DFT results

α-quartz SiO2(10-10) with 7.6 vicinal silanols per nm², C atom (in C3H9Si; bonded to 3 H and Si; one of 3 alike) of the adsorbed product of the step O-H* + SiMe3(NMe2) → O-SiMe3* + HNMe2, coverage 0.76 per nm² / HSE06 ΔSCF on r²SCAN+rVV10 geometries (remark: its lab check passed, but had no case like this; the product may have lower forms) / BE(C 1s) relative to E<sub>vac</sub> of the surface prior to adsorption (single-line experimental calibration): 289.54 eV
monoclinic Ga<sub>2</sub>O<sub>3</sub>, C<sub>O</sub>-C<sub>O</sub> pair, charge -2, at a 3-fold site of O, Ci but nearly C2h symmetry, local vibrational mode: the 2nd highest of 3, shared by the defect's C and C / r²SCAN (remark: its lab check passed, but had no case like this; may lie within the host's longitudinal optical band) / Δω<sub>harm</sub> (¹²C→¹³C at both defect C atoms): -31.0 cm⁻¹
gas-phase reaction Mg(C5Me5)2 → Mg(C5Me5) + C5Me5 / a collision-limit estimate on PBE0-D3(BJ) (remark: not checked against measurements) / upper-limit estimate of log10(k<sub>∞</sub> / s⁻¹) at T = 200 °C: -11.9 / upper-limit estimate of log10(k<sub>∞</sub> / s⁻¹) at T = 300 °C: -6.0 / upper-limit estimate of log10(k<sub>∞</sub> / s⁻¹) at T = 400 °C: -1.9
InGaZnO<sub>4</sub> (amorphous, low density, 5.53 g/cm³), Zn atom (bonded to 5 O; 3.85 Å from the defect) at interstitial H (charge +1; as a hydroxyl; nearest metals In at 2.6 Å, In at 2.7 Å, Zn at 2.8 Å, Zn at 3.0 Å and In at 3.1 Å) / r²SCAN (remark: not checked against measurements; a learned potential made the glass; without the cell's charged background, about 0.2 eV higher per unit of positive charge; with the core hole its sign may differ) / ΔE<sub>B</sub>(Zn 1s, initial state) with respect to the pristine-film Zn average: -0.24 eV / Zn 1s binding energy shift in the initial-state approximation, relative to the same atom without the defect: 0.00 eV
β-Si<sub>3</sub>N<sub>4</sub>(0001) with surface group densities of 6.0 nm⁻² for OH and 6.0 nm⁻² for NH, etch step (*N)2SiF2 + H2O(g) → (*N)SiF2(OH) + *NH (H2O breaking the Si-N back bond; once the site has reacted with 1 HF; the site also has a dative bond to *NH2), 1.50 nm² cell / transition-state theory on rev-vdW-DF2//r²SCAN+rVV10 (remark: r2SCAN+rVV10 missed its lab check on barriers; the surface is metastable, as it has a lower form) / base-10 logarithm of the reaction rate in s⁻¹ per unoccupied site, starting from the gaseous reactant at 1 Torr and 250 °C: -0.9 / base-10 logarithm of the reaction rate in s⁻¹ per unoccupied site, starting from the gaseous reactant at 1 Torr and 600 °C: 0.1 / base-10 logarithm of the first-order rate constant in s⁻¹ for reaction of the adsorbed reactant at 25 °C: -3.9 / base-10 logarithm of the first-order rate constant in s⁻¹ for reaction of the adsorbed reactant at 250 °C: 2.9 / base-10 logarithm of the first-order rate constant in s⁻¹ for reaction of the adsorbed reactant at 600 °C: 6.5
isolated neutral B–F diatomic system, lowest electronic state found, relative to the separate atoms / scalar-relativistic LDA (remark: not checked against measurements) / interaction energy at a separation of 0.6 Å: 67.06 eV / interaction energy at a separation of 0.7 Å: 29.47 eV / interaction energy at a separation of 0.8 Å: 9.553 eV / interaction energy at a separation of 0.9 Å: -0.762 eV / interaction energy at a separation of 1 Å: -5.882 eV / interaction energy at a separation of 1.1 Å: -8.202 eV
Si(100)-(2×1), with one H on each dimer atom, reaction GeH4 → GeH3* + H* (opening one of the surface's Si-Si bonds), 1.18 nm² cell / optB88-vdW//r²SCAN+rVV10 (remark: not checked against measurements) / reaction energy with the products still adsorbed, referenced to the separated reactants: -0.40 eV
GaP(110) (clean surface), reaction SiH4(g) → SiH3* + H* (dissociative adsorption; SiH3 goes to the P atom and H to the Ga atom) at two bonded surface atoms (bare Ga and bare P), 1.25 nm² cell / transition-state theory on rev-vdW-DF2//r²SCAN+rVV10 (remark: r2SCAN+rVV10 missed its lab check on barriers) / base-10 logarithm of the forward reaction rate (s⁻¹ per vacant site) for the gaseous reactant at 1 Torr and 400 °C: -3.9 / base-10 logarithm of the forward reaction rate (s⁻¹ per vacant site) for the gaseous reactant at 1 Torr and 550 °C: -2.8 / base-10 logarithm of the forward reaction rate (s⁻¹ per vacant site) for the gaseous reactant at 1 Torr and 700 °C: -1.9 / log10 of the first-order rate constant in s⁻¹ for barrier crossing from the adsorbed state at 400 °C: 3.0 / log10 of the first-order rate constant in s⁻¹ for barrier crossing from the adsorbed state at 550 °C: 4.5 / log10 of the first-order rate constant in s⁻¹ for barrier crossing from the adsorbed state at 700 °C: 5.5
H interstitial in 2:3:1 (In:Ga:Zn) amorphous In-Ga-Zn oxide, mean over samples / r²SCAN (remark: a learned potential made the glass; not checked against measurements; the RPA puts such levels lower in energy; some of its traps are shallow in r2SCAN, and may ionise in a larger cell) / (+1/-1) charge transition level below the conduction band minimum, between the most stable site of each charge state: -0.73 eV
wurtzite GaN with Gd on 50% of the cation sites, stress-free, one quasi-random Ga24Gd24N48 cell, lowest unconstrained path found for polarization reversal in 48 formula units / HSE06 on r²SCAN+rVV10 geometries (remark: not checked against measurements) / switching barrier E<sub>b</sub>: 38.7 meV per formula unit
amorphous In-Ga-Zn oxide (In:Ga:Zn = 5:1:6), In atom (neighbours O at 2.01, 2.04, 2.22 and 2.51 Å; H at 1.89 Å; nearest metal In at 3.22 Å; 1.89 Å from the defect) at an O vacancy holding one H (charge +1; as H on metal; the missing O was bonded to 2 In and 2 Zn; nearest metals Zn at 2.0 Å, In at 2.2 Å, Zn at 2.2 Å, In at 2.3 Å and Ga at 3.7 Å) / LAK on r²SCAN geometries (remark: such values missed their lab check, which had only other elements; a learned potential made the glass) / nuclear quadrupole interaction constant C_Q(¹¹⁵In): -426 MHz / η<sub>Q</sub>: 0.21
amorphous InGaZnO_x (In/Ga/Zn molar ratio 4/2/3), In atom (neighbours O at 2.08, 2.18, 2.27, 2.30, 2.50 and 2.60 Å; H at 1.84 Å; nearest metal Ga at 3.06 Å; 1.84 Å from the defect) at an O vacancy holding one H (charge -1; as H on metal; the missing O was bonded to 2 In and 1 Ga; nearest metals In at 1.9 Å, In at 2.1 Å, Ga at 2.9 Å, In at 3.1 Å and Ga at 3.2 Å) / r²SCAN (remark: such values missed their lab check, which had only other elements; a learned potential made the glass; it may ionize in a larger cell; metals trap two of the electrons, and in HSE06 such forms are almost never as stable as charge +1; includes a lasting rearrangement of the glass) / nuclear quadrupole interaction constant C_Q(¹¹⁵In): -224 MHz / η<sub>Q</sub>: 0.55